Calculated properties

| compound | symmetry | system | functional | remark | result |
|---|---|---|---|---|---|
| Hf5Ti2C7 | P-1 | Ta substituting for Hf (site 3 of 3), 1 in 10 | r2SCAN | - | substitutional energy 0.28 eV |
| Sr2GeNAs | P2_1/m | - | r2SCAN | - | volume per atom 23.7 Å³ per atom |
| NaAg2Tl3S6 | C2/m | - | r2SCAN-L | - | volume per atom 21.5 Å³ per atom |
| Sn3Ge6Si | Cm | Sb substituting for Ge (site 2 of 6), 1 in 18 | TPSS | doubtful: it includes the strain energy of another functional's geometry | substitutional energy 0.60 eV |
| Ta3V3RhNi | R3 | - | HSE06 | - | computed band gap 0.00 eV |
| V3C | Pmmn | - | r2SCAN | - | electronic density of states near the Fermi level (within about 0.2 eV) 0.557 states/eV per atom |
| SrAg5In | - | (100)-cut slab, ~7 Å thick | HSEsol+SOC | - | electronic density of states near the Fermi level (within about 0.2 eV) 0.292 states/eV per atom |
| LaScPt2Zn | I-4m2 | - | r2SCAN | - | lattice constant a 4.091 Å; unit cell dimension c 12.47 Å; calculated density 10.17 g/cm^3; mean nearest-neighbour distance 2.790 Å; shortest interatomic distance d_min 2.687 Å |
| Na2Cd2PSb | Cm | - | r2SCAN | - | reflectivity at 589 nm 37.40 %; index of refraction n for 589 nm light 3.741; extinction coefficient κ (λ = 589 nm) 1.194; index of refraction n for 193 nm light 0.887; extinction coefficient κ (λ = 193 nm) 2.109 |
| CsRbBi2S4 (100) surface | C2 | film 19.6 angstroms in thickness | r2SCAN | - | ionization potential 4.94 eV |
| CaRuZn | C2/m | - | r2SCAN+SOC | - | electronic density of states near the Fermi level (within about 0.4 eV) 0.576 states/eV per atom |
| SiTe | C2 | sheet, 2 layers | LDA | - | ionization potential 4.15 eV |
| Al3In9P2Sb10 | Cm | - | HSE06 | doubtful: it includes the strain energy of another functional's geometry | mixing enthalpy with respect to Pmm2 In6PSb5 and Pmm2 Al6PSb5 0.228 meV atom⁻¹ |
| SrCo2N2 | I4/mcm | neutral Co vacancy, 30-atom cell, from the pure elements | PBEsol | - | defect formation energy 1.32 eV |
| Hg3STe2 | Imm2 | (100) surface, 6.7 Å film | PET-OMat-S (machine-learned potential) | - | E_surf 0.12 J/m² |
| Ga4Al4AsSb7 | Cm | Cd_Ga center (site 2 of 4), doped with 25% cadmium | r2SCAN | - | computed largest gap near E_F 0.216 eV; computed HOMO-LUMO energy gap ΔE_HL 0.000 eV |